HSE06 (on a learned potential's structures, which DFT didn't relax again where its forces were small, with any size correction from that potential's own relaxations, and in HSE06's lattice) gives Fe2O3 (C2/m) (ion: H, by: interstitial, directions: 1) (remark: here with no correction for the supercell's size) a HSE06 diffusion barrier for interstitial hydrogen along the most favourable path of 0.43 eV.

r²SCAN predicts that PrMgNi4 (F-43m, #216) has an elastic shear modulus of 53 GPa and a Young's modulus of 138 GPa.

r²SCAN+rVV10 predicts that CuGa3Se5 (C222, #21) has a volume per atom of 23 A^3/atom.

r²SCAN predicts that Nb2WO8 (Pmn21, #31) has a theoretical bandgap of 2.5 eV.